DFT results

Calculations on the Langmuir–Hinshelwood step NH3* + O* → NH2* + OH* on the (111) surface of Ir precovered with 9.7 O per nm² (cell cross-section 1.03 nm^2) with RPBE//rev-vdW-DF2 (remark: the layer rearranges into a higher form than its reference, and a lower one may exist; the search may have missed a lower arrangement of the layer) yield an E_TS − E_IS, with the reactants adsorbed separately as the initial state of 0.59 eV, a reverse activation energy relative to the separately adsorbed products of 0.04 eV and a difference in gas-referenced transition-state energy between the covered and clean surfaces (covered − clean) of 1.11 eV. With rev-vdW-DF2, we obtain for the reaction of adsorbed cyclo[CH2CHCHCH2CHCHCHCH] with adsorbed O to adsorbed cyclo[CH2CHCHCHCHCHCHCH] and OH on Rh(100) (remark: this method missed its lab check) an E_TS − E_IS, with the reactants adsorbed separately as the initial state of 1.09 eV. With rev-vdW-DF2, we obtain for the reaction MoHCp(CO)3* + H* → MoCp(CO)3* + H2* on Mo(110) precovered with 11.4 H per nm² (cell cross-section 1.75 nm^2) (remark: this method missed its lab check on clean surfaces' barriers; it may split as it lands; the barrier may be far too high, as the path may not begin at the reactant's lowest pose; only an estimate, as no saddle converged) an E_TS − E_IS, with the reactants adsorbed separately as the initial state of 0.88 eV.